Simulation summary

CdI2-type hafnium disulfide, point defect Au_Hf by G0W0@r2SCAN + r2SCAN+rVV10 relaxation energies (remark: spin-orbit coupling matters here, and is left out; a charge may not be stable; less sure for a partly filled d or f shell; not converged with the cell's size; not checked against measurements) -> acceptor level (0/-1) above Ev 0.75 eV
diamond cubic silicon, nearest-neighbor Vac_Si–Ga_Si pair, minimum-energy configuration at every charge state by r²SCAN (remark: the spin is unsure) -> acceptor level (0/-1) above Ev 0.46 eV, pressure coefficient of ε(0/-1) − EV -5 meV/GPa, pressure coefficient of the depth of the (0/-1) charge transition level below the conduction band edge -13 meV/GPa